Task: estimate the PET-OMAD-S (machine-learned potential) result for In3AlAs4 (Amm2).
Answer: heat of formation -0.24 eV per atom

Q: What does PET-OMat-S (machine-learned potential) give for Zr2Nb2Fe4As3P (Pm)?
A: The heat of formation is -0.69 eV per atom.